SCAN run on hexagonal PtAg5 (P-6m2) (remark: doubtful: it includes the strain energy of another functional's geometry) finished: E − E(P-62m) = -10.15 meV atom⁻¹
LDA run on tetragonal ZrTiSi (I4/mmm) (remark: doubtful: it includes the strain energy of another functional's geometry) finished: E − E(P-62m) = 17.22 meV atom⁻¹
PET-OMat-S (machine-learned potential) run on hexagonal Ti2Si (P6_3/mmc) finished: E − E(P-62m) = 36.79 meV atom⁻¹
MACE-MPA-0 (machine-learned potential) run on tetragonal Ti2Ge (I4/mmm) finished: E − E(P-62m) = 5.94 meV atom⁻¹
HSE06 run on hexagonal CaCuAl (P-6m2) (remark: doubtful: it includes the strain energy of another functional's geometry) finished: E − E(P-62m) = 59.22 meV atom⁻¹